Simulation summary

[DFT (r2SCAN)] CaCu₅ (P6/mmm), (0001) biaxial strain, ε_∥ = +1.5%, ε_⊥ = 0: computed band-gap energy = 0.00 eV
[DFT (LDA)] molybdenum ditelluride, freestanding sheet, strained +2% along both in-plane axes: minimum optical phonon frequency ω_min at the Γ point (imaginary modes negative) = 118.9 1/cm
[SevenNet-l3i5 (machine-learned potential)] Mg₃NiO₈Si₂ (Pmc2₁): arithmetic mean of the Voigt and Reuss shear moduli = 70.84 GPa, modulus of elasticity (Hill average) = 177.6 GPa, Hill-averaged Poisson ratio = 0.253, polycrystalline P-wave velocity = 7.790 km/s, S-wave velocity of the polycrystalline material = 4.477 km/s, Θ_D (elastic) = 674.0 K
[DFT-PBE] ordered SnSe₀.₅Te₀.₅ (R-3m), at a pressure of 3 GPa (remark: without LO-TO splitting): highest optical phonon frequency at Γ = 134 1/cm
[hybrid DFT (HSE06)] Ca₂O₆ScTa (Pmm2): computed band-gap energy = 4.22 eV
[rigid-ion Morse (force field)] SnGeO4 (Cmmm), -0.5% biaxial strain in the (001) plane: minimum optical phonon frequency ω_min at the Γ point (imaginary modes negative) = 165.7 1/cm
[DFT-PBE] PZO (P4mm), (001) biaxial strain, ε = -1.5%: energy relative to the unstrained structure = 3.709 meV/atom, mean in-plane stress (negative in compression) = -2.422 GPa
[WC] KNaNb2O6 (R3) (remark: doubtful: it includes the strain energy of another functional's geometry): formation enthalpy = -2.60 eV per atom